Calculated properties

* clean (111) facet of Cu, HfCl4 adsorbed on a full inhibitor layer of butylsilane (bound by SiH3(nBu) → SiC4H11* + ½ H2; 6.1 per nm²), less one molecule per cell,, surface cell area 1.48 nm²: r2SCAN+rVV10 closest Hf···H contact, Hf of the molecule to H of an inhibitor 3.31 Å, precursor Hf height above the top non-hydrogen atom of the undisturbed layer 1.4 Å, net Bader charge of the adsorbed molecule 0.01 e
* amorphous HfO2 with 6.7 OH/nm², (cyclopentadienyl)tris(dimethylamido)hafnium adsorbed on a full inhibitor layer of 1-octanethiol (bound by OctSH + OH* → C8H17S* + H2O; 4.2 per nm²), less one molecule per cell,, surface cell area 1.19 nm²: r2SCAN+rVV10 (remark: one patch of a glass that a learned potential made) closest Hf···H contact, Hf of the molecule to H of an inhibitor 3.30 Å, precursor Hf height above the top non-hydrogen atom of the undisturbed layer 0.4 Å, net Bader charge of the adsorbed molecule 0.02 e
* bare Ru(0001), HfCl4 adsorbed on a full inhibitor layer of 1-hexene (bound by BuCHCH2 → C6H11* + ½ H2; 4.4 per nm²), 1.57 nm² cell: r2SCAN+rVV10 closest Hf···H contact, Hf of the molecule to H of an inhibitor 3.02 Å, precursor Hf height above the top non-hydrogen atom of the undisturbed layer 0.5 Å, net Bader charge of the adsorbed molecule 0.01 e
* bare W(110), HfCl4 adsorbed on a full inhibitor layer of 1-octanethiol (bound by OctSH → C8H17S* + ½ H2; 6.1 per nm²), less one molecule per cell,, 1.48 nm² cell: r2SCAN+rVV10 closest Hf···H contact, Hf of the molecule to H of an inhibitor 3.14 Å, precursor Hf height above the top non-hydrogen atom of the undisturbed layer 1.5 Å, net Bader charge of the adsorbed molecule -0.05 e